Computed values

At the r2SCAN molecular dynamics level, the recoil ejection of H from the surface of H-terminated Ge(100)-(2×1) (one H per dimer atom) (outermost H coordinated to 1 Ge of the surface, one run after a 3.311 eV kick straight out along the normal, lateral cell area 1.28 nm², 0 K) shows a kinetic energy of H along the surface normal at t = 2.26 fs of 2.31 eV, a kinetic energy of H along the surface normal at t = 5.24 fs of 1.05 eV, a kinetic energy of H along the surface normal at t = 9.65 fs of 0.48 eV and a kinetic energy of H along the surface normal at t = 15.81 fs of 0.25 eV.